{"compound": "Al2NiCo", "space_group": "Pmma, orthorhombic", "method": "MEAM (force field)", "shear modulus (Hill average) [GPa]": 82.79, "Young's modulus (Hill average) [GPa]": 212.0, "Poisson's ratio (Hill average)": 0.280, "longitudinal speed of sound in a polycrystal [km/s]": 6.719, "transverse speed of sound in a polycrystal [km/s]": 3.712, "elastic Debye temperature [K]": 540.0}
{"compound": "alpha-Mg3Bi2", "space_group": "P-3m1", "system": "(11-20) surface, 9.4 Å film", "method": "HSE06 hybrid DFT", "calculated band gap [eV]": 0.47, "experiment": "Mg3Bi2 (amorphous): optical gap = 0.42 eV (film, annealed at 200 K, 40.4 at.% Bi, optical absorption)"}